Simulation summary

Calculations on Cu4InGa3O8 (space group No. 164) (+0.75% shear strain between [11-20] and [0001]) with PBEsol yield an energy relative to the unstrained cell of 0.086 meV/atom and a shear stress of 0.200 GPa.
Calculations on WZ indium arsenide (+0.5% biaxial strain in the (0001) plane) with GFN1-xTB (tight binding) yield an energy relative to the unstrained cell of 0.399 meV/atom and a mean in-plane stress, positive in tension of 0.444 GPa.
Calculations on GeSiN2O (space group No. 8) (-1.5% biaxial strain in the (001) plane) with PBE (remark: doubtful) yield an energy relative to the unstrained cell of 5.634 meV/atom.
With PET-OMAD-S+D3(BJ) (machine-learned potential), we obtain for BaSrZr2O6 (space group No. 225) (-2.4% biaxial strain in the (001) plane) an energy relative to the unstrained cell of 20.73 meV/atom and a mean in-plane stress, positive in tension of -10.35 GPa.
Calculations on InGaAl4N6 (space group Cm) (-2.25% uniaxial strain along [100]) with PBEsol yield an energy relative to the unstrained cell of 4.918 meV/atom and a uniaxial stress, positive in tension of -6.027 GPa.
Calculations on strontium dialuminate (SrAl4O7) (space group No. 15) (-1.2% uniaxial strain along [100]) with CHGNet 0.3.0 (machine-learned potential) yield an energy relative to the unstrained cell of 0.595 meV/atom and a uniaxial stress, positive in tension of -1.126 GPa.
Calculations on a sheet of W2Mo2Se3STe4 (+1% biaxial strain in its plane) with PET-OMat-S (machine-learned potential) yield an energy relative to the unstrained cell of 2.584 meV/atom and a mean in-plane stress, positive in tension of 1.201 N/m.
Calculations on beta-silicon nitride (space group No. 176) (+0.75% biaxial strain in the (0001) plane) with PET-MAD-S 1.6 (machine-learned potential) yield an energy relative to the unstrained cell of 1.944 meV/atom and a mean in-plane stress, positive in tension of 3.978 GPa.